Crystal, Symmetry, System, Theory, Remark, Result, lab value
Ti4Mo, I4/m, -, AM05, doubtful: it includes the strain energy of another functional's geometry, ΔEf -0.03 eV per atom, -
Sr4HfPbO8, "P2/m, monoclinic", -, DFT (PBEsol), without LO-TO splitting, highest optical phonon frequency at Γ 617 cm⁻¹, -
In2Ga2AsSb3, "Pmm2, orthorhombic", -, DFT (PBEsol), -, ΔEf -0.11 eV per atom, -
Mg2HgZnTe4, "Pmm2, orthorhombic", (100)-plane biaxial strain: -0.8%, DFT (PBEsol), without LO-TO splitting, highest optical phonon frequency at Γ 263 cm⁻¹, -
CaI2, R-3m, -, vdW-DF3-opt1, -, computed bandgap energy 3.30 eV, CaI2 (P-3m1): band gap = 6.0 eV
AuInAg2, P4mm, -, MACE-MPA-0 (machine-learned potential), -, softest optical mode frequency at q = 0 (negative if unstable) 63.09 cm⁻¹, -
Ga5SbAs4, "I-4, tetragonal", -, HSE06 hybrid DFT, -, computed bandgap energy 1.11 eV, -
Ni7Ag, "Fm-3m, cubic", with the lattice vectors of Pd7Ag, EAM (force field), -, softest optical mode frequency at q = 0 (negative if unstable) 40.13 cm⁻¹, -